optB86b-vdW predicts that In3AgAs2Se2 (P-4m2) has a calculated energy gap between occupied and unoccupied states of 0.000 eV.